Simulation summary

Crystal  Symmetry  Case  Method  Remark  Result  measured
Ti4AlC2S  P-6m2, #187  -  PET-MAD-S 1.6 (machine-learned potential)  -  E_f -1.13 eV/atom  -
Rb2AgAuH6  I4/mmm, #139  -  LAK  -  harmonic average of the effective mass of holes over crystal directions 0.480 mₑ  -
antiperovskite Sc3InN  -  Ge atom occupying an In lattice site, 1 in every 7 substituted  PBEsol  -  substitutional energy -0.31 eV  -
Sn3Si5  Pm  Bi substituting for Sn (site 1 of 3), 1 in 12  LDA  -  calculated HOMO-LUMO gap 0.000 eV; calculated max. energy gap near EF 0.213 eV  -
scandium(III) selenide (Sc2Se3)  C2/c, #15  neutral missing Se atom (site 2 of 2), 30-site supercell  DD-r2SCANH  doubtful: the moment doesn't fit the electron count, so bands are partly filled on this k-mesh  calculated max. energy gap near EF 0.886 eV; calculated HOMO-LUMO gap 0.000 eV; net spin magnetic moment per cell 1 μB; max. atomic spin moment ms 0.112 μB  undoped Sc2Se3 (Fddd): band gap = 2.13 eV
Mg3Y3PdCuAl  P3, #143  neutral Pd-on-Y antisite, 27-atom simulation cell, with respect to the elemental phases  PET-OMat-S (machine-learned potential)  -  formation energy E_f 0.45 eV  -
CsRbHg3Sn2S8  P1, #1  -  r2SCAN+D3(BJ)-ATM  -  CBM effective mass 0.32 mₑ  -
Sc2InAl3N6  P-3m1, #164  neutral Sc-on-Al antisite (site 2 of 2), 48-atom simulation cell, with respect to the elemental phases  HSE06  doubtful: it includes the strain energy of another functional's geometry  formation energy E_f -1.21 eV  -
Ca4PbTe5  I4/mmm  (110) surface, 9.5 Å film  vdW-DF3-opt2  -  E_vac − E_VBM 4.69 eV  -
CuGeO3  P21/c  (010) surface, 10.1 Å film  HISS  -  electron affinity 4.59 eV  -
Ga5NPAs3(010) slab  Cm, #8  slab thickness = 3.8 Å  SG4  doubtful: it includes the strain energy of another functional's geometry  surface energy 0.50 J/m^2  -
Cd3SSeTe(100) slab  Imm2, #44  slab thickness = 4.4 Å  PBEsol  -  electron affinity 3.73 eV  -
Rh5InAl4(110) slab  P4/mmm, #123  slab thickness = 8.4 Å  HSE06  -  density of states N(E) averaged over approximately EF ± 0.2 eV 0.281 states/eV per atom  -
HfPdGe  P31m  Ga substituting for Ge (next to 6 Hf and 3 Pd), 1 in 9  optPBE-vdW  -  density of states N(E) averaged over approximately EF ± 0.4 eV 0.468 states/eV per atom  -
GdCo4B  P6/mmm  neutral Co vacancy (6-fold site), 36-atom cell  BEEF-vdW  -  density of states N(E) averaged over approximately EF ± 0.4 eV 1.130 states/eV per atom; spin polarization near the Fermi level -48.46 %; net spin magnetic moment per cell 60.09 μB; max. atomic spin moment ms 6.696 μB  -
La3LuO6  Pm, #6  neutral missing O atom (site 2 of 6), 30-atom simulation cell, with respect to the elemental phases  r2SCAN+D3(BJ)  -  formation energy E_f 7.10 eV  -
H4NI  P4/nmm  -  HSE06+D3  -  bulk modulus K 12 GPa  H4NI (8-coordinate, Pm-3m): bulk modulus = 18.8 GPa (8-coordinate polymorph)
SrIrRh2Ga4  R-3m  neutral Sr vacancy, 32-atom cell  r2SCAN  -  density of states N(E) averaged over approximately EF ± 0.4 eV 0.339 states/eV per atom  -
Mn3Ga2Al  Cmmm  (100) surface, 7.6 Å film  r2SCAN  -  max. atomic spin moment ms 3.931 μB  -
HfZrNb3MoN6  Amm2, #38  -  PET-OMAD-S (machine-learned potential)  -  cell volume per atom 10.7 Å³ per atom  -
MgHgSe2(100) slab  Pna2_1, #33  slab thickness = 11.1 Å  r2SCAN+D3(BJ)-ATM+SOC  doubtful: it includes the strain energy of another functional's geometry  surface energy 0.40 J/m^2  -
MoNi6Al  P4/mmm, #123  neutral missing Mo atom, 32-atom simulation cell, with respect to the elemental phases  BEEF-vdW  doubtful: it includes the strain energy of another functional's geometry  formation energy E_f 0.33 eV  -
La2Rh2Pd(101) slab  P4/mbm, #127  slab thickness = 5.1 Å  r2SCAN  -  surface energy 1.05 J/m^2  -
Mg2YCu2Ge2  R-3m, #166  -  r2SCAN  -  length of lattice vector a 4.217 Å; c lattice constant 24.31 Å  -